DFT results

| Compound | Space group | System | Theory | Result |
|---|---|---|---|---|
| Ta4CdC3 | P63/mmc | - | PET-OMAD-S (machine-learned potential) | frequency of the lowest Γ-point optical mode (negative values denote imaginary frequencies) 27.63 1/cm |
| Fe2Ir3 | C2/m | 120° spiral magnetic order | PBEsol | average nearest-neighbour interatomic distance 2.569 angstrom |
| Cs4Cu2PBi | Amm2 | - | HSE06 | average volume per atom 38 Å3/atom |
| Pd6BBi2 | Fm-3m | - | HSE12s | calculated energy band gap 0.0 eV |
| SnSi4 | Imm2 | - | r2SCAN | density ρ 3.390 g/cm³; average nearest-neighbour interatomic distance 2.402 angstrom; a 3.995 angstrom; lattice constant b 19.96 angstrom; length of lattice vector c 5.675 angstrom; mean Sn-site bond distance (CN = 4) 2.570 angstrom |
| dimolybdenum boride (Mo2B) | P-31m | - | PBEsol | frequency of the lowest Γ-point optical mode (negative values denote imaginary frequencies) 148.3 1/cm |
| SrLaPSe | R3m | - | LAK | me* 0.43 mₑ |
| PtPdGeSi | Pm | +1% uniaxial strain along [001] | r2SCAN | calculated energy band gap 0.0 eV |